r2SCAN run on orthorhombic V12Pt3As (Pmmm), neutral Pt(V) (site 2 of 5), supercell size: 32 atoms finished: mean outward shift of the defect site's first shell of neighbours = 0.028 Å, largest shift of a host atom = 0.129 Å
r2SCAN run on trigonal BeZn2Se2Te (P3m1), neutral V(Zn) (next to 4 Se), supercell size: 24 atoms finished: mean outward shift of the defect site's first shell of neighbours = -0.072 Å, largest shift of a host atom = 0.116 Å